Within DFT-HSE06, tetragonal LuZnF5 (I-4m2, No. 119) is found to have a volume per atom of 17.4 Å3/atom.
tetragonal Nb5AlSn2 (I4/mcm, No. 140) was studied in DFT-PBE, where its magnetization M equals 0.00 μ_B/atom.
Within DFT-PBE, Ta2V3Al15 (I4/mmm) is found to have a D_calc of 5.01 g cm⁻³, a formation energy ΔEcp relative to the most competing phases of 4 meV per atom, a cohesion energy of 4.49 eV per atom and a DOS at the Fermi level of 0.20 per eV per atom.
BiHg3I3 (R3m) was studied in r2SCAN+rVV10, where its D_calc equals 7.32 g cm⁻³ and its cohesion energy equals 1.53 eV per atom.